## magnesium zinc oxide (MgZnO2) (space group Pmc21), Si(i) center, ordered alloy, elemental reference states for all atomic chemical potentials
r²SCAN with HSE06 band edges results
remark: a lower state may be missing; an unsure finite-size correction; not checked against measurements
energy of defect formation with the Fermi level at the gap centre: -0.62 eV
preferred defect charge q with the electron chemical potential at mid-gap: 4 e

## sellaite (magnesium fluoride), Ru(i) center, atoms exchanged with reservoirs of the pure elements
rev-vdW-DF2 with HSE06 band edges results
remark: a lower state may be missing; an unsure finite-size correction; not checked against measurements
energy of defect formation with the Fermi level at the gap centre: 6.93 eV
preferred defect charge q with the electron chemical potential at mid-gap: 2 e

## rhombohedral bismuth selenide, Cl(i) center, atoms exchanged with reservoirs of the pure elements
r²SCAN+rVV10 with HSE06 band edges results
remark: a lower state may be missing; the guest may have taken a host atom's site; not converged with the cell's size; not checked against measurements
energy of defect formation with the Fermi level at the gap centre: 0.38 eV
preferred defect charge q with the electron chemical potential at mid-gap: -1 e

## HZO (space group Cmmm), Ag(Zr) center, atoms exchanged with reservoirs of the pure elements
rev-vdW-DF2 with HSE06 band edges results
remark: not checked against measurements
energy of defect formation with the Fermi level at the gap centre: 10.30 eV
preferred defect charge q with the electron chemical potential at mid-gap: -3 e